| Compound | Theory | Remark | Segregation energy referenced to the solute's lowest-energy site in bulk Ru (negative values favor segregation) [eV] |
|---|---|---|---|
| Co diffusion along the Σ13 (31-40)[0001] symmetric tilt grain boundary in hcp Ru | RPBE | the same calculation in r2SCAN missed its lab check | -0.45 |